Calculated properties

1. wurtzite GaN in P63mc, Mn on Ga's site next to a vacancy of Ga, charge -2, spin 3/2, about Cs symmetry, nucleus: Ga with 4 N at 1.94 to 1.96 Å, 3.21 Å from the atom with the most spin, mean of 2 alike: DD-PBE0 on HSE06 geometries (remark: may be spin-contaminated; the isotropic part lacks core polarization) A$_{iso}$(⁶⁹Ga) 7.25 MHz, axial hyperfine coupling constant b of ⁶⁹Ga (with A∥ = a + 2b) 0.60 MHz